First-principles data

VCu2 in Cmcm
functional: PBEsol
a-axis lattice constant: 7.573 Å
b-axis lattice constant: 4.522 Å
cell parameter along the c axis: 4.177 Å
mass density: 8.267 g cm⁻³
average distance from each atom to its closest neighbor: 2.499 Å

InGa3N3As in Cm, (010) biaxial strain, ε = +2%
functional: HISS
computed E_g: 0.0 eV

ScPd2Cu in P4/mmm
functional: PET-OMAD-S (machine-learned potential)
Hill shear modulus: 65.48 GPa
Hill Young's modulus E_H: 170.5 GPa
elastic stiffness constant C11: 210.5 GPa
elastic stiffness constant C12: 110.0 GPa
elastic stiffness constant C13: 111.3 GPa
elastic stiffness constant C33: 203.2 GPa

ordered Cd0.75Mg0.25Se in R3m
functional: PET-OMat-S (machine-learned potential)
remark: without LO-TO splitting
highest Γ-point phonon frequency: 284 cm^-1